First-principles data

Calculations on Ce4IrSeS2 [P2/m] with GGA-PBEsol yield a mean distance between the cerium site and the 6 closest atoms of 2.851 Å.
Calculations on the barium strontium chloride Ba2SrCl6 [P-62m, hexagonal] with r2SCAN+D3(BJ) yield a formation energy per atom of -2.98 eV/atom.
Calculations on the copper indium bismuth selenide CuIn2BiSe2 [I-4m2, tetragonal] with LDA (remark: without LO-TO splitting) yield a highest phonon wavenumber at q = 0 (without LO–TO splitting) of 200 1/cm.
With r²SCAN, we obtain for GeMg2O6Si [P1, triclinic] (uniaxial strain ε = +0.75% along [001]) a longest Mg–X distance (X = first-shell neighbor) of 2.310 Å and a mean transverse normal strain of -0.527 %.
Calculations on Ti3MoCu3 intermetallic [R3m, rhombohedral] (at 4.5 GPa) with MACE-MPA-0 (machine-learned potential) yield a mean atomic volume of 14.3 A^3/atom.
Calculations on the molybdenum rhenium sulfide MoReS4 [Pmmn, orthorhombic] with HSE06+D3(BJ) yield a calculated band gap of 0.00 eV.
With HSE06+D3, we obtain for CI2Se4 [Pna21] a lattice parameter a of 22.30 Å, a cell length b of 4.552 Å, a length of lattice vector c of 8.811 Å, a crystallographic density D_x of 4.321 g/cm3, a ⟨d_NN⟩ of 2.178 Å and a shortest I nearest-neighbour distance of 2.678 Å.
With GGA-PBEsol, we obtain for AsSc2Se [Pmmn, orthorhombic] (remark: without LO-TO splitting) a highest phonon wavenumber at q = 0 (without LO–TO splitting) of 271 1/cm.